DFT results

crystal & space group & functional & remark & energy relative to the P-62m order [meV/atom] \\
\hline
NbMoC2 & P-6m2 & LDA & doubtful: it includes the strain energy of another functional's geometry & -19.52 \\